DFT results

Task: estimate the r²SCAN on HSE06 geometries result for La on Hf's site next to a vacancy of O in HfO2 (Pca21) (charge 0, spin 1/2, on the O site with 3 Hf at a mean 2.10 Å, about C1 symmetry, nucleus: O with 4 Hf at 2.12 to 2.24 Å, 2.17 Å from the atom with the most spin) (remark: the electron may be partly the host's own).
Answer: quadrupole coupling eQVzz/h of ¹⁷O -1.49 MHz and net spin on the atom (in its Voronoi cell) 0.010 electrons